DFT results

crystal  symmetry  method  unit-cell parameter a [Å]  unit cell dimension b [Å]  lattice constant c [Å]  mass density [g/cm^3]  average nearest-neighbor distance ⟨dNN⟩ [Å]  mean Al–neighbor distance (4 nearest neighbors) [Å]  lab value
AgAlSe2  Fdd2  HSE06 hybrid DFT  8.497  8.498  10.97  4.910  2.466  2.397  AgAlSe2 (chalcopyrite, I-42d): density = 5.07 g/cm³ (X-ray)